[transition-state theory on optB88-vdW//r2SCAN+rVV10] a-Si3N4 with 4.3 NH2/nm² and 4.3 NH/nm², Mo(CO)6 adsorbed on a full inhibitor layer of butylamine (bound by BuNH2 → C4H11N*; 1.7 per nm²), slab cell with a surface area of 1.16 nm² (remark: not checked against measurements; one patch of a glass that a learned potential made; the slab has a lower form; with estimated vibrations): Arrhenius activation energy of molecular desorption (250 °C) = 0.67 eV, log10 of the rate constant of molecular desorption in s⁻¹ (150 °C) = 8.4, log10 of the rate constant of molecular desorption in s⁻¹ (250 °C) = 10.0, log10 of the rate constant of molecular desorption in s⁻¹ (350 °C) = 11.0
[r2SCAN+rVV10] clean Ru(0001) surface, reaction [C6H5N]H* + AlEt3 → [C6H5N]AlEt2* + C2H6 (AlEt3 = triethylaluminium) at a full inhibitor layer of aniline (bound by aniline → C6H6N* + ½ H2; 1.9 per nm²), slab cell with a surface area of 1.57 nm² (remark: not checked against measurements): reaction energy (from the separated reactants to the adsorbed products) = -1.88 eV, reaction energy (from the separated reactants to the separated products) = -2.56 eV
[detailed balance with unit sticking on optB88-vdW//rev-vdW-DF2] adsorbed CH3Cl on Si-terminated Mo3Si(110) (remark: the same calculation in rev-vdW-DF2 missed its lab check on binding energies): log10 of the desorption rate constant in s⁻¹ (200 °C) = 10.0, log10 of the desorption rate constant in s⁻¹ (300 °C) = 10.8, log10 of the desorption rate constant in s⁻¹ (400 °C) = 11.4
[GGA-PBEsol] La/Al co-doped SrTiO3 perovskite (1 La replacing Sr and 1 Al replacing Ti per 4 f.u.), energetically most favorable arrangement found, (001) epilayer at +3% biaxial strain, P1 space group, pseudocubic frame with a ≤ b (remark: the same calculation in PBEsol on the r2SCAN+rVV10 structure missed its lab check; for one orientation of the dopants): optical permittivity along a = 5.44, optical permittivity along b = 5.43, optical permittivity along c = 5.61
[scalar-relativistic r2SCAN] isolated neutral He–Ti atom pair, lowest-energy electronic solution found, head-on encounter, energy as ECM (remark: not checked against measurements): distance of closest approach (at 300 eV) = 0.3668 Å, distance of closest approach (at 1000 eV) = 0.210 Å, distance of closest approach (at 3000 eV) = 0.1082 Å
[r2SCAN ΔSCF on r2SCAN+rVV10 geometries] clean (110) surface of NiAl, Al atom (bonded to H and N, and to 2 Ni of the surface) of intact adsorbed AlH3(NMe3), surface coverage 1.08 nm⁻² (remark: not checked against measurements): core-level Al 2p3/2 binding-energy shift (relative to Al bonded to 3 H and N in gaseous AlH3(NMe3), after adding the adsorbate-free surface's work function) = -0.41 eV, initial-state part of the Al 2p3/2 shift (relative to Al bonded to 3 H and N in gaseous AlH3(NMe3), after adding the adsorbate-free surface's work function) = 2.44 eV, final-state (screening) part of the Al 2p3/2 shift (relative to Al bonded to 3 H and N in gaseous AlH3(NMe3), after adding the adsorbate-free surface's work function) = -2.85 eV
[rev-vdW-DF2//r2SCAN+rVV10] OH-terminated SiO2(101) (α-cristobalite, single silanols, 4.9 OH nm⁻²), etch step (*O)3HfF + HF(g) + H2O(g) → (*O)2HfF2···*OH + H2O(g) (HF adding across the Hf-O back bond, with H2O as the proton's relay; Hf in place of the reacting Si atom), 1.63 nm² slab model (remark: not checked against measurements; a better way to the gas may need less): desorption energy of the gaseous product = 0.82 eV
[r2SCAN-D4/SMD//B3LYP-D4] the aqueous cleavage of the Ge-N bond of Ge(OH)3-NHGeH3 (a cluster model of germanium oxynitride) by F⁻, 3 further explicit waters, etchant at 1 mol/L, associative path (remark: this method missed its lab check; in ωB97M-V/SMD it lies below a neighboring minimum, so is no barrier from that side): Gibbs energy of the third transition state relative to the separated reactants (H transfer, 25 °C) = 24.2 kJ/mol
[r2SCAN-D4//PBE0-D3(BJ)] gas-phase reaction InH2Cl → InH + HCl (remark: not checked against measurements): activation enthalpy at 298 K (one step) = 163.1 kJ/mol
[optB88-vdW//rev-vdW-DF2] CH3CO* fragmentation step giving CH3* + CO* on an Ir(211) slab (remark: the same calculation in rev-vdW-DF2 missed its lab check): activation barrier from the adsorbed reactant = 0.92 eV
[ωB97M-V//ωB97X-D3(BJ)] gas-phase dissociation SeCl(SMe)⁻ → SeCl + SMe⁻ (remark: not checked against measurements): dissociation energy at 0 K = 2.26 eV
[r2SCAN+rVV10] w-AlN:Sc with Sc at 16.7% of cation sites, filling adjacent (0001) cation layers successively, Al40Sc8N48 supercell, cell shape and volume relaxed to zero stress (remark: this method missed its lab check): optical permittivity perpendicular to c = 4.66, optical permittivity along c = 4.73